Computed values

Within DFT (r2SCAN), a (11-20)-oriented AgNiS2 surface (P63/mmc) (5.0 Å film) is found to have an average DOS within approximately ±0.2 eV of the Fermi level of 0.428 states/eV per atom. The (010) surface of Y7Pd2S2 (Imm2) (14.9 Å film) was studied in DFT (PBEsol), where its average DOS within approximately ±0.2 eV of the Fermi level equals 1.095 states/eV per atom. SrY4In5 (P4/mmm) was studied in DFT (PBEsol), where its average DOS within approximately ±0.2 eV of the Fermi level equals 0.577 states/eV per atom, its Voigt–Reuss–Hill shear modulus equals 20.82 GPa, its Hill-averaged Young's modulus equals 55.37 GPa, its elastic stiffness constant C11 equals 60.21 GPa, its elastic stiffness constant C12 equals 52.24 GPa and its elastic stiffness constant C13 equals 49.11 GPa. a (101)-oriented Nb4CoAs surface (P4/mcc) (7.8 Å film) was studied in hybrid DFT (HSE06), where its average DOS within approximately ±0.2 eV of the Fermi level equals 0.544 states/eV per atom. WMoIrAg (Pmm2) was studied in v2-sregTM, where its average DOS within approximately ±0.2 eV of the Fermi level equals 0.773 states/eV per atom. Within DFT (PBEsol), a (010)-oriented Au2Cu surface (Pnma) (8.0 Å film) (remark: doubtful) is found to have an average DOS within approximately ±0.2 eV of the Fermi level of 0.357 states/eV per atom. Within DFT (PBEsol), the (110) surface of Mo3Cr (P4/mmm) (6.5 Å film) (remark: doubtful) is found to have an average DOS within approximately ±0.2 eV of the Fermi level of 0.905 states/eV per atom. Within hybrid DFT (HSE06), Ag5Cu4 (Fmm2) is found to have an average DOS within approximately ±0.2 eV of the Fermi level of 0.211 states/eV per atom. Within DFT (r2SCAN), AgCu6 (Immm) is found to have an average DOS within approximately ±0.2 eV of the Fermi level of 0.267 states/eV per atom. Within HSE12s, the (010) surface of La5IrGa2 (Pbam) (12.1 Å film) is found to have an average DOS within approximately ±0.2 eV of the Fermi level of 0.846 states/eV per atom. A (110) surface slab of Hf5RuRh4 (about 9 Å thick, with Ni for the outermost Rh) was studied in vdW-DF2, where its average DOS within approximately ±0.2 eV of the Fermi level equals 0.890 states/eV per atom. Within rVV10, Ti4Mo (I4/m) is found to have an average DOS within approximately ±0.2 eV of the Fermi level of 1.590 states/eV per atom.